Calculated properties

r2SCAN meta-GGA predicts that O-vacancy defect near the interface of an amorphous La2O3 film on amorphous SiO2 (2-coordinated site (all Si) in amorphous SiO2, 4.6 Å away from interface 2) (remark: one site in one model; shallow levels aren't counted; the defect moves or rebonds away from this site) has a stable charge state at the VBM of amorphous La2O3 of 2 e and a stable charge state at the CBM of amorphous La2O3 of 0.00 e. TASK gives defect complex of an oxygen vacancy and an added nitrogen atom near the a-La2O3/a-HfO2 heterointerface (within non-crystalline HfO2, 0.5 Å from interface no. 1) (remark: one site in one model; shallow levels aren't counted; includes a wider rearrangement of the stack; a more oxidized form may be more stable) a stable charge state at the VBM of amorphous La2O3 of 5 e and a stable charge state at the CBM of amorphous La2O3 of -1 e.